DFT results

## Mn2CoZnC (P4/mmm)
DFT (PBEsol) results
density of states within about 0.2 eV of the Fermi energy: 0.872 states/eV per atom
DOS spin polarization near E_F: -46.41 %
polycrystalline shear modulus in the Voigt-Reuss-Hill approximation: 48.60 GPa
modulus of elasticity (Hill average): 135.0 GPa
elastic stiffness constant C11: 334.6 GPa
elastic stiffness constant C12: 150.4 GPa

## ordered CdS0.25Se0.5Te0.25 (P-4m2)
PBE0-1/3 results
computed electronic band gap: 2.60 eV

## CrRu2MoN4 (P3m1)
RPA@r2SCAN results
ΔE_f: 0.20 eV per atom

## Li3PSSe3 (Cm)
DFT (PBEsol) results
polycrystalline transverse sound velocity: 1.725 km s⁻¹
Debye temperature derived from elastic moduli: 207.7 K